Simulation summary

formula; case; method; remark; result
a-Ga-Zn-O (cation ratio Ga:Zn = 1:2); "Zn atom (neighbours O at 1.92, 1.93 and 1.93 Å; nearest metal Zn at 2.91 Å; 2.05 Å from the defect) at an O vacancy (charge +1; the missing O was bonded to 4 Zn; nearest metals Zn at 1.8 Å, Zn at 2.0 Å, Zn at 2.1 Å, Ga at 2.9 Å and Zn at 3.0 Å)"; LAK on r2SCAN geometries; "a learned potential made the glass; this form is never the stable one in HSE06"; "integrated s spin density within the atom's PAW sphere 0.010 electrons; on-site p spin magnetisation within the PAW radius 0.015 electrons; n_d↑ − n_d↓ in the atom's PAW sphere 0.008 electrons"
amorphous InGaZnO4; "In atom (neighbours O at 2.11, 2.14, 2.15, 2.15, 2.18 and 2.34 Å; nearest metal Ga at 3.07 Å; 4.5 Å from the defect) at interstitial H (charge 0; as H on metal; nearest metals Zn at 1.7 Å, In at 2.1 Å, In at 2.7 Å, In at 3.1 Å and Ga at 3.3 Å)"; LAK on r2SCAN geometries; "a learned potential made the glass; the structure isn't a minimum in HSE06; this form is never the stable one in HSE06"; "integrated s spin density within the atom's PAW sphere -0.002 electrons; on-site p spin magnetisation within the PAW radius 0.002 electrons; n_d↑ − n_d↓ in the atom's PAW sphere 0.005 electrons"
a-Ga-Zn-O (cation ratio Ga:Zn = 2:1); "Ga atom (neighbours O at 1.79, 1.83, 1.84 and 1.91 Å; nearest metal Ga at 2.68 Å; 4.39 Å from the defect) at an O vacancy (charge +1; the missing O was bonded to 3 Ga; nearest metals Ga at 1.7 Å, Ga at 2.4 Å, Zn at 3.3 Å, Zn at 3.4 Å and Ga at 3.5 Å)"; LAK on r2SCAN geometries; "a learned potential made the glass; this form is never the stable one in HSE06"; "integrated s spin density within the atom's PAW sphere 0.004 electrons; on-site p spin magnetisation within the PAW radius 0.004 electrons; n_d↑ − n_d↓ in the atom's PAW sphere 0.001 electrons"
amorphous InGaZnO_x (In/Ga/Zn molar ratio 1/1/2); "O atom (neighbours Ga at 1.87 Å (which has 4 O), Zn at 1.92 Å (3 O), Zn at 2.03 Å (4 O), In at 2.52 Å (6 O); 3.32 Å from the defect) at an O vacancy (charge +1; the missing O was bonded to 2 In and 2 Zn; nearest metals Zn at 1.7 Å, In at 2.3 Å, In at 2.8 Å, Zn at 3.1 Å and Ga at 3.1 Å)"; HSE06 on r2SCAN geometries; "a learned potential made the glass; it may ionize in a larger cell; this form is never the stable one in HSE06"; "integrated s spin density within the atom's PAW sphere 0.012 electrons; on-site p spin magnetisation within the PAW radius 0.076 electrons"
amorphous InGaZnO_x (In/Ga/Zn molar ratio 1/3/2); "In atom (neighbours O at 2.12, 2.12, 2.15, 2.18 and 2.20 Å; nearest metal Ga at 2.97 Å; 3.4 Å from the defect) at an O vacancy holding two H (charge +1; as two H on metals; the missing O was bonded to 1 In, 1 Ga and 2 Zn; nearest metals Ga at 1.7 Å, Zn at 1.9 Å, Zn at 2.3 Å, In at 2.8 Å and Zn at 3.5 Å)"; r²SCAN; "a learned potential made the glass; this form is never the stable one in HSE06"; "integrated s spin density within the atom's PAW sphere 0.000 electrons; on-site p spin magnetisation within the PAW radius 0.001 electrons; n_d↑ − n_d↓ in the atom's PAW sphere 0.001 electrons"
amorphous InGaZnO_x (In/Ga/Zn molar ratio 1/1/4); "Zn atom (neighbours O at 1.93, 1.94 and 1.97 Å; H at 1.70 and 1.83 Å; nearest metal Zn at 2.65 Å; 1.7 Å from the defect) at an O vacancy holding two H (charge +1; as two H on metals; the missing O was bonded to 1 In and 3 Zn; nearest metals Zn at 1.8 Å, Zn at 1.9 Å, Zn at 2.1 Å, In at 2.6 Å and Ga at 3.2 Å)"; LAK on r2SCAN geometries; "a learned potential made the glass; this form is never the stable one in HSE06"; "integrated s spin density within the atom's PAW sphere -0.012 electrons; on-site p spin magnetisation within the PAW radius -0.012 electrons; n_d↑ − n_d↓ in the atom's PAW sphere 0.082 electrons"
amorphous InGaZnO_x (In/Ga/Zn molar ratio 5/1/6); "O atom (neighbours Zn at 1.91 Å (which has 3 O), Zn at 1.98 Å (4 O), Zn at 1.98 Å (4 O), Zn at 2.07 Å (4 O); 3.52 Å from the defect) at an O vacancy (charge +1; the missing O was bonded to 1 In and 2 Zn; nearest metals Zn at 1.9 Å, Zn at 1.9 Å, In at 2.3 Å, Zn at 2.8 Å and Zn at 3.1 Å)"; r²SCAN; "a learned potential made the glass; it may ionize in a larger cell; this form is never the stable one in HSE06"; "integrated s spin density within the atom's PAW sphere 0.003 electrons; on-site p spin magnetisation within the PAW radius 0.031 electrons"
amorphous In-Ga oxide (In:Ga = 1:1); "In atom (neighbours O at 2.02, 2.05, 2.17, 2.28 and 2.49 Å; nearest metal Ga at 3.18 Å; 1.97 Å from the defect) at an O vacancy (charge +1; the missing O was bonded to 3 In; nearest metals In at 2.0 Å, In at 2.1 Å, In at 2.5 Å, Ga at 3.4 Å and In at 3.4 Å)"; LAK on r2SCAN geometries; "a learned potential made the glass; this form is never the stable one in HSE06"; "integrated s spin density within the atom's PAW sphere 0.016 electrons; on-site p spin magnetisation within the PAW radius 0.024 electrons; n_d↑ − n_d↓ in the atom's PAW sphere 0.014 electrons"
a-In-Zn-O (cation ratio In:Zn = 2:1); "H atom (neighbours Zn at 1.75 Å (which has 4 O), In at 2.12 Å (5 O); nearest O at 2.40 and 2.56 Å) with the most spin in its sphere at interstitial H (charge 0; as H on metal; nearest metals Zn at 1.7 Å, In at 2.1 Å, Zn at 3.0 Å, Zn at 3.3 Å and In at 3.4 Å)"; LAK on r2SCAN geometries; "a learned potential made the glass; the structure isn't a minimum in HSE06; this form is never the stable one in HSE06"; integrated s spin density within the atom's PAW sphere 0.195 electrons
a-Ga-Zn-O (cation ratio Ga:Zn = 1:1); "O atom (neighbours Ga at 1.84 Å (which has 3 O), Ga at 1.86 Å (4 O), Zn at 2.14 Å (4 O); 1.97 Å from the defect) at an O vacancy (charge +1; the missing O was bonded to 2 Ga and 1 Zn; nearest metals Ga at 1.5 Å, Ga at 2.0 Å, Zn at 2.1 Å, Ga at 3.3 Å and Ga at 3.4 Å)"; r²SCAN; "a learned potential made the glass; this form is never the stable one in HSE06"; "integrated s spin density within the atom's PAW sphere 0.004 electrons; on-site p spin magnetisation within the PAW radius 0.055 electrons"
amorphous InGaZnO_x (In/Ga/Zn molar ratio 1/3/6); "O atom (neighbours Zn at 1.93 Å (which has 3 O), Zn at 1.95 Å (4 O), Zn at 2.00 Å (4 O), Zn at 2.00 Å (5 O); 2.51 Å from the defect) at interstitial H (charge 0; as H on metal; nearest metals Zn at 1.7 Å, Zn at 1.7 Å, Ga at 2.8 Å, Zn at 2.8 Å and Zn at 3.1 Å)"; HSE06 on r2SCAN geometries; "a learned potential made the glass; the structure isn't a minimum in HSE06; this form is never the stable one in HSE06"; "integrated s spin density within the atom's PAW sphere 0.004 electrons; on-site p spin magnetisation within the PAW radius 0.095 electrons"
amorphous InGaZnO_x (In/Ga/Zn molar ratio 3/1/1); "O atom (neighbours In at 2.05 Å (which has 5 O), In at 2.11 Å (4 O), In at 2.13 Å (5 O); 3.69 Å from the defect) at an O vacancy holding one H (charge 0; as H on metal; the missing O was bonded to 3 In; nearest metals In at 1.9 Å, In at 2.1 Å, In at 2.5 Å, Zn at 2.6 Å and In at 3.6 Å)"; LAK on r2SCAN geometries; "a learned potential made the glass; this form is never the stable one in HSE06"; "integrated s spin density within the atom's PAW sphere 0.003 electrons; on-site p spin magnetisation within the PAW radius 0.050 electrons"
a-In-Zn-O (cation ratio In:Zn = 1:3); "O atom (neighbours Zn at 1.97 Å (which has 4 O), Zn at 2.07 Å (5 O), In at 2.17 Å (6 O), In at 2.24 Å (6 O); H at 2.12 Å; 2.12 Å from the defect) at interstitial H (charge 0; as H on metal; nearest metals Zn at 1.7 Å, Zn at 2.1 Å, Zn at 2.8 Å, Zn at 3.0 Å and Zn at 3.1 Å)"; LAK on r2SCAN geometries; "a learned potential made the glass; the structure isn't a minimum in HSE06; this form is never the stable one in HSE06"; "integrated s spin density within the atom's PAW sphere 0.007 electrons; on-site p spin magnetisation within the PAW radius 0.112 electrons"
amorphous In-Ga-Zn oxide (In:Ga:Zn = 4:1:1); "In atom (neighbours O at 2.04, 2.08, 2.09 and 2.09 Å; H at 2.21 Å; nearest metal Zn at 3.12 Å; 2.21 Å from the defect) at interstitial H (charge 0; as H on metal; nearest metals Zn at 2.0 Å, In at 2.2 Å, Zn at 2.6 Å, In at 2.8 Å and In at 3.1 Å)"; r²SCAN; "a learned potential made the glass; the structure isn't a minimum in HSE06; this form is never the stable one in HSE06"; "integrated s spin density within the atom's PAW sphere -0.011 electrons; on-site p spin magnetisation within the PAW radius -0.003 electrons; n_d↑ − n_d↓ in the atom's PAW sphere 0.014 electrons"
amorphous Ga-Zn oxide (Ga:Zn = 1:5); "Zn atom (neighbours O at 1.86, 1.99, 2.05 and 2.11 Å; nearest metal Zn at 2.82 Å; 3.46 Å from the defect) at an O vacancy holding two H (charge +1; as two H on metals; the missing O was bonded to 2 Ga and 1 Zn; nearest metals Ga at 1.7 Å, Zn at 1.8 Å, Ga at 2.9 Å, Zn at 3.5 Å and Zn at 3.5 Å)"; HSE06 on r2SCAN geometries; "a learned potential made the glass; this form is never the stable one in HSE06"; "integrated s spin density within the atom's PAW sphere 0.000 electrons; on-site p spin magnetisation within the PAW radius 0.001 electrons; n_d↑ − n_d↓ in the atom's PAW sphere 0.004 electrons"
a-In-Zn-O (cation ratio In:Zn = 5:1); "In atom (neighbours O at 2.04, 2.06 and 2.07 Å; nearest metal Zn at 3.09 Å; 1.73 Å from the defect) with the most spin in its sphere at an O vacancy (charge +1; the missing O was bonded to 1 In and 2 Zn; nearest metals In at 1.7 Å, Zn at 2.1 Å, Zn at 2.7 Å, In at 3.6 Å and In at 3.6 Å)"; LAK on r2SCAN geometries; "a learned potential made the glass; this form is never the stable one in HSE06"; "integrated s spin density within the atom's PAW sphere 0.119 electrons; on-site p spin magnetisation within the PAW radius 0.110 electrons; n_d↑ − n_d↓ in the atom's PAW sphere -0.005 electrons"
a-In-Zn-O (cation ratio In:Zn = 1:1); "O atom (neighbours Zn at 1.97 Å (which has 3 O), Zn at 1.99 Å (4 O), Zn at 2.00 Å (4 O), In at 2.34 Å (5 O); 2.97 Å from the defect) at an O vacancy (charge +1; the missing O was bonded to 1 In and 2 Zn; nearest metals Zn at 1.7 Å, Zn at 1.9 Å, In at 2.1 Å, Zn at 3.4 Å and Zn at 3.5 Å)"; r²SCAN; "a learned potential made the glass; this form is never the stable one in HSE06"; "integrated s spin density within the atom's PAW sphere 0.002 electrons; on-site p spin magnetisation within the PAW radius 0.043 electrons"
Ga2O3 (amorphous); "Ga atom (neighbours O at 1.90, 1.92, 1.95 and 2.02 Å; nearest metal Ga at 2.69 Å; 1.82 Å from the defect) with the most spin in its sphere at an O vacancy holding one H (charge 0; as H on metal; the missing O was bonded to 3 Ga; nearest metals Ga at 1.8 Å, Ga at 2.0 Å, Ga at 2.1 Å, Ga at 3.2 Å and Ga at 3.4 Å)"; r²SCAN; "a learned potential made the glass; this form is never the stable one in HSE06"; "integrated s spin density within the atom's PAW sphere 0.104 electrons; on-site p spin magnetisation within the PAW radius 0.096 electrons; n_d↑ − n_d↓ in the atom's PAW sphere 0.011 electrons"
amorphous InGaZnO_x (In/Ga/Zn molar ratio 1/2/1); "In atom (neighbours O at 2.10, 2.10, 2.11, 2.13 and 2.20 Å; nearest metal Ga at 2.98 Å; 5.59 Å from the defect) at an O vacancy holding one H (charge 0; as H on metal; the missing O was bonded to 1 In, 1 Ga and 1 Zn; nearest metals Ga at 1.8 Å, In at 2.1 Å, Zn at 2.5 Å, Ga at 2.9 Å and Zn at 3.1 Å)"; r²SCAN; "a learned potential made the glass; it may ionize in a larger cell; this form is never the stable one in HSE06"; "integrated s spin density within the atom's PAW sphere 0.007 electrons; on-site p spin magnetisation within the PAW radius 0.004 electrons; n_d↑ − n_d↓ in the atom's PAW sphere 0.001 electrons"
a-Ga-Zn-O (cation ratio Ga:Zn = 5:1); "Ga atom (neighbours O at 1.84, 1.85, 1.87 and 1.87 Å; nearest metal Zn at 2.80 Å; 5.1 Å from the defect) at an O vacancy (charge +1; the missing O was bonded to 3 Ga; nearest metals Ga at 2.0 Å, Ga at 2.4 Å, Ga at 2.5 Å, Ga at 3.1 Å and Zn at 3.5 Å)"; LAK on r2SCAN geometries; "a learned potential made the glass; this form is never the stable one in HSE06"; "integrated s spin density within the atom's PAW sphere 0.005 electrons; on-site p spin magnetisation within the PAW radius 0.004 electrons; n_d↑ − n_d↓ in the atom's PAW sphere 0.001 electrons"
a-In-Ga-O (cation ratio In:Ga = 1:2); "O atom (neighbours Ga at 1.86 Å (which has 5 O), Ga at 1.89 Å (3 O), Ga at 1.99 Å (5 O); 3.02 Å from the defect) at an O vacancy (charge +1; the missing O was bonded to 3 Ga; nearest metals Ga at 1.9 Å, Ga at 2.0 Å, Ga at 2.5 Å, In at 3.2 Å and Ga at 3.3 Å)"; LAK on r2SCAN geometries; "a learned potential made the glass; it may ionize in a larger cell; this form is never the stable one in HSE06"; "integrated s spin density within the atom's PAW sphere 0.007 electrons; on-site p spin magnetisation within the PAW radius 0.056 electrons"
amorphous In-Ga-Zn oxide (In:Ga:Zn = 3:2:1); "In atom (neighbours O at 2.05, 2.06, 2.07 and 2.08 Å; nearest metal Zn at 3.11 Å; 4.8 Å from the defect) at an O vacancy (charge +1; the missing O was bonded to 1 In and 2 Ga; nearest metals Ga at 1.8 Å, Ga at 2.1 Å, In at 2.6 Å, Ga at 3.3 Å and Zn at 3.6 Å)"; r²SCAN; "a learned potential made the glass; it may ionize in a larger cell; this form is never the stable one in HSE06"; "integrated s spin density within the atom's PAW sphere 0.004 electrons; on-site p spin magnetisation within the PAW radius 0.001 electrons; n_d↑ − n_d↓ in the atom's PAW sphere 0.000 electrons"
a-In-Ga-O (cation ratio In:Ga = 2:1); "O atom (neighbours In at 2.10 Å (which has 5 O), In at 2.12 Å (3 O), In at 2.21 Å (5 O), In at 2.37 Å (5 O); 4.89 Å from the defect) at an O vacancy holding one H (charge 0; as H on metal; the missing O was bonded to 2 In and 1 Ga; nearest metals Ga at 1.9 Å, In at 2.2 Å, In at 2.3 Å, In at 3.4 Å and In at 3.5 Å)"; r²SCAN; "a learned potential made the glass; this form is never the stable one in HSE06"; "integrated s spin density within the atom's PAW sphere 0.008 electrons; on-site p spin magnetisation within the PAW radius 0.073 electrons"
amorphous InGaZnO_x (In/Ga/Zn molar ratio 2/1/1); "O atom (neighbours In at 2.04 Å (which has 4 O), In at 2.15 Å (6 O), In at 2.20 Å (5 O), In at 2.24 Å (6 O); 2.71 Å from the defect) at an O vacancy (charge +1; the missing O was bonded to 3 In and 1 Ga; nearest metals In at 1.9 Å, Ga at 2.2 Å, In at 2.7 Å, In at 3.4 Å and In at 3.6 Å)"; HSE06 on r2SCAN geometries; "a learned potential made the glass; this form is never the stable one in HSE06"; "integrated s spin density within the atom's PAW sphere 0.007 electrons; on-site p spin magnetisation within the PAW radius 0.048 electrons"
amorphous InGaZnO_x (In/Ga/Zn molar ratio 5/1/3); "Zn atom (neighbours O at 1.89, 2.03 and 2.24 Å; nearest metal Zn at 2.93 Å; 1.79 Å from the defect) with the most spin in its sphere at an O vacancy (charge +1; the missing O was bonded to 3 In and 1 Zn; nearest metals Zn at 1.8 Å, In at 2.2 Å, In at 2.3 Å, In at 2.5 Å and In at 3.6 Å)"; LAK on r2SCAN geometries; "a learned potential made the glass; it may ionize in a larger cell; this form is never the stable one in HSE06"; "integrated s spin density within the atom's PAW sphere 0.091 electrons; on-site p spin magnetisation within the PAW radius 0.055 electrons; n_d↑ − n_d↓ in the atom's PAW sphere -0.003 electrons"